amorphous-phase In₂O₃, O atom (bonded to 3 In; 2.54 Å from the defect) at an O vacancy holding two H (charge +2; as one H on metal and a hydroxyl; the missing O was bonded to 4 In; nearest metals In at 2.1 Å, In at 2.5 Å, In at 2.8 Å, In at 2.9 Å and In at 3.5 Å) / HSE06 on r²SCAN geometries (remark: such values missed their lab check; a learned potential made the glass) / quadrupole coupling C_Q of ¹⁷O 4.52 MHz
InGaZnO₄ quenched into the amorphous state at 270 K ps⁻¹, O atom (bonded to 2 In, 1 Ga and 1 Zn; 3.48 Å from the defect) at interstitial H (charge +1; as a hydroxyl; nearest metals In at 2.7 Å, Zn at 2.8 Å, In at 2.8 Å, In at 3.1 Å and In at 3.1 Å) / HSE06 on r²SCAN geometries (remark: such values missed their lab check; a learned potential made the glass; includes a lasting rearrangement of the glass) / quadrupole coupling C_Q of ¹⁷O -3.12 MHz
a-InGaZnO (In:Ga:Zn = 1:3:2), O atom (bonded to 1 Ga and 2 Zn; 2.84 Å from the defect) at interstitial H (charge +1; as a hydroxyl; nearest metals Zn at 2.4 Å, Zn at 2.5 Å, In at 2.6 Å, Ga at 2.6 Å and In at 2.7 Å) / LAK on r²SCAN geometries (remark: such values missed their lab check; a learned potential made the glass) / quadrupole coupling C_Q of ¹⁷O 3.76 MHz
amorphous indium-zinc oxide (2:1 In:Zn), O atom (bonded to 1 In and 3 Zn at 1.88 to 2.25 Å), defect-free, melt-quenched sample 2 / r²SCAN with semicore states (remark: such values missed their lab check; a learned potential made the glass) / quadrupole coupling C_Q of ¹⁷O 2.23 MHz
a-InGaZnO (In:Ga:Zn = 1:2:1), O atom (bonded to 1 In and 2 Ga at 1.86 to 2.14 Å), defect-free, melt-quenched sample 4 / HSE06 on r²SCAN geometries (remark: such values missed their lab check; a learned potential made the glass) / quadrupole coupling C_Q of ¹⁷O 6.75 MHz
a-InGaZnO (In:Ga:Zn = 4:2:3), O atom (bonded to 1 In and 2 Ga; 3.58 Å from the defect) at an O vacancy holding two H (charge 0; as two H on metals; the missing O was bonded to 3 In; nearest metals In at 2.0 Å, In at 2.2 Å, In at 2.3 Å, Ga at 3.0 Å and Zn at 3.1 Å) / HSE06 on r²SCAN geometries (remark: such values missed their lab check; a learned potential made the glass) / quadrupole coupling C_Q of ¹⁷O 5.42 MHz
a-InGaZnO (In:Ga:Zn = 3:1:1), O atom (bonded to 3 In; 2.18 Å from the defect) at an O vacancy (charge 0; the missing O was bonded to 2 In and 1 Zn; nearest metals In at 2.0 Å, Zn at 2.1 Å, In at 2.6 Å, In at 2.7 Å and Ga at 3.4 Å) / HSE06 on r²SCAN geometries (remark: such values missed their lab check; a learned potential made the glass; it may ionize in a larger cell) / quadrupole coupling C_Q of ¹⁷O 1.84 MHz
amorphous-phase Ga₂O₃, O atom (bonded to 4 Ga; 2.66 Å from the defect) at an O vacancy holding two H (charge 0; as two H on metals; the missing O was bonded to 3 Ga; nearest metals Ga at 1.7 Å, Ga at 1.9 Å, Ga at 2.1 Å, Ga at 2.9 Å and Ga at 3.2 Å) / LAK on r²SCAN geometries (remark: such values missed their lab check; a learned potential made the glass) / quadrupole coupling C_Q of ¹⁷O 3.15 MHz
amorphous indium-zinc oxide (1:3 In:Zn), O atom (bonded to 1 In and 2 Zn; to 2 In and 2 Zn without the defect; 2.72 Å from the defect) at interstitial H (charge -1; as a hydroxyl; nearest metals Zn at 2.4 Å, Zn at 2.4 Å, In at 2.5 Å, In at 2.6 Å and Zn at 3.4 Å) / HSE06 on r²SCAN geometries (remark: such values missed their lab check; a learned potential made the glass; it may ionize in a larger cell; metals trap two of the electrons, and in HSE06 such forms are almost never as stable as charge +1) / quadrupole coupling C_Q of ¹⁷O -2.67 MHz
amorphous indium-zinc oxide (1:5 In:Zn), O atom (bonded to 4 Zn; 2.85 Å from the defect) at an O vacancy holding two H (charge 0; as two H on metals; the missing O was bonded to 1 In and 3 Zn; nearest metals Zn at 2.0 Å, Zn at 2.1 Å, In at 2.4 Å, Zn at 2.6 Å and Zn at 2.6 Å) / LAK on r²SCAN geometries (remark: such values missed their lab check; a learned potential made the glass) / quadrupole coupling C_Q of ¹⁷O 1.62 MHz
a-InGaZnO (In:Ga:Zn = 2:1:1), O atom (bonded to 4 In; 3.69 Å from the defect) at an O vacancy (charge 0; the missing O was bonded to 4 In; nearest metals In at 1.9 Å, In at 2.2 Å, In at 2.6 Å, In at 2.7 Å and Zn at 3.2 Å) / r2SCAN meta-GGA (remark: such values missed their lab check; a learned potential made the glass) / quadrupole coupling C_Q of ¹⁷O -1.33 MHz / field-gradient asymmetry η 0.47
amorphous indium-zinc oxide (5:1 In:Zn), O atom (bonded to 3 In and 1 Zn; 3.89 Å from the defect) at interstitial H (charge -1; as a hydroxyl; nearest metals In at 2.6 Å, In at 2.7 Å, In at 2.8 Å, In at 2.9 Å and In at 2.9 Å) / LAK on r²SCAN geometries (remark: such values missed their lab check; a learned potential made the glass; it may ionize in a larger cell; metals trap two of the electrons, and in HSE06 such forms are almost never as stable as charge +1; includes a lasting rearrangement of the glass) / quadrupole coupling C_Q of ¹⁷O -2.80 MHz
a-InGaZnO (In:Ga:Zn = 3:1:2), O atom (bonded to 2 In and 1 Zn; to 2 In and 2 Zn without the defect; 2.47 Å from the defect) at interstitial H (charge +1; as a hydroxyl; nearest metals Zn at 2.5 Å, In at 2.5 Å, Zn at 2.7 Å, In at 2.8 Å and Ga at 3.5 Å) / HSE06 on r²SCAN geometries (remark: such values missed their lab check; a learned potential made the glass; includes a lasting rearrangement of the glass) / quadrupole coupling C_Q of ¹⁷O 6.12 MHz
amorphous In-Ga-Zn oxide (In:Ga:Zn = 1:3:6), O atom (bonded to 1 In and 2 Zn; to 1 In and 3 Zn without the defect; 3.58 Å from the defect) at an O vacancy (charge 0; the missing O was bonded to 1 Ga and 3 Zn; nearest metals Zn at 1.5 Å, Zn at 1.6 Å, Zn at 1.9 Å, Ga at 2.6 Å and Zn at 3.1 Å) / r2SCAN meta-GGA (remark: such values missed their lab check; a learned potential made the glass; includes a lasting rearrangement of the glass) / quadrupole coupling C_Q of ¹⁷O 4.12 MHz / field-gradient asymmetry η 0.61
amorphous indium-gallium oxide (1:1 In:Ga), O atom (bonded to 3 Ga at 1.84 to 2.00 Å), defect-free, melt-quenched sample 4 / r²SCAN with semicore states (remark: such values missed their lab check; a learned potential made the glass) / quadrupole coupling C_Q of ¹⁷O 4.06 MHz
amorphous gallium-zinc oxide (1:2 Ga:Zn), O atom (bonded to 1 Ga and 3 Zn; 3.85 Å from the defect) at interstitial H (charge +1; as a hydroxyl; nearest metals Zn at 2.3 Å, Zn at 2.4 Å, Ga at 2.5 Å, Zn at 2.5 Å and Zn at 2.6 Å) / HSE06 on r²SCAN geometries (remark: such values missed their lab check; a learned potential made the glass) / quadrupole coupling C_Q of ¹⁷O 2.81 MHz
a-InGaZnO (In:Ga:Zn = 4:1:1), O atom (bonded to 3 In and 1 Ga; 3.12 Å from the defect) at an O vacancy holding one H (charge -1; as H on metal; the missing O was bonded to 3 In and 1 Zn; nearest metals Ga at 1.7 Å, In at 1.7 Å, In at 2.5 Å, In at 2.9 Å and Zn at 3.2 Å) / HSE06 on r²SCAN geometries (remark: such values missed their lab check; a learned potential made the glass; metals trap two of the electrons, and in HSE06 such forms are almost never as stable as charge +1; the sign means little, as η is near 1) / quadrupole coupling C_Q of ¹⁷O 2.68 MHz
amorphous In-Zn oxide (In:Zn = 1:1), O atom (bonded to 2 In and 2 Zn; 3.42 Å from the defect) at interstitial H (charge +1; as a hydroxyl; nearest metals Zn at 2.2 Å, Zn at 2.4 Å, Zn at 2.5 Å, In at 2.6 Å and In at 2.7 Å) / r2SCAN meta-GGA (remark: such values missed their lab check; a learned potential made the glass; includes a lasting rearrangement of the glass) / quadrupole coupling C_Q of ¹⁷O -2.28 MHz / field-gradient asymmetry η 0.61
amorphous indium-gallium oxide (1:2 In:Ga), O atom (bonded to 3 Ga; 3.70 Å from the defect) at interstitial H (charge -1; as a hydroxyl; nearest metals Ga at 2.4 Å, In at 2.5 Å, In at 2.8 Å, Ga at 2.9 Å and Ga at 3.0 Å) / HSE06 on r²SCAN geometries (remark: such values missed their lab check; a learned potential made the glass; it may ionize in a larger cell; metals trap two of the electrons, and in HSE06 such forms are almost never as stable as charge +1) / quadrupole coupling C_Q of ¹⁷O 6.43 MHz